First-principles data

diamond cubic silicon, F$_\text{i}$–O$_\text{i}$ center, charge 0, spin 1/2, about Cs symmetry, nucleus: Si with 4 Si at 2.31 to 2.36 Å, 2.31 Å from the atom with the most spin, mean of 2 alike | HSE06 hybrid DFT (remark: this charge is never the stable one; the isotropic part lacks core polarization) | isotropic hyperfine constant a(²⁹Si): -38.5 MHz | axial spin-dipolar term b of the ²⁹Si A-tensor (A∥ = a$_{iso}$ + 2b): -0.36 MHz